Calculations on the complex formed by a S substitutional on N and an Al monovacancy in wurtzite AlN (charge 0, spin 1, about Cs symmetry, nucleus: Al with 3 N at 1.86 to 1.87 Å and 1 S at 2.25 Å, 3.83 Å from the atom with the most spin, mean of 2 alike) with r²SCAN on HSE06 geometries (remark: the isotropic part lacks core polarization) yield an a_iso(²⁷Al) of 2.41 MHz and a ²⁷Al anisotropic hyperfine constant b (A∥ = a + 2b) of 0.84 MHz. With PBEsol on HSE06 geometries, we obtain for the complex formed by a F substitutional on O and a Ge substitutional on Al in sapphire (Al2O3) (charge +1, spin 1/2, about C1 symmetry, nucleus: Al with 6 O at 1.86 to 1.97 Å, 3.55 Å from the atom with the most spin) (remark: this charge is never the stable one; the isotropic part lacks core polarization) an a_iso(²⁷Al) of 9.51 MHz and a ²⁷Al anisotropic hyperfine constant b (A∥ = a + 2b) of 0.92 MHz.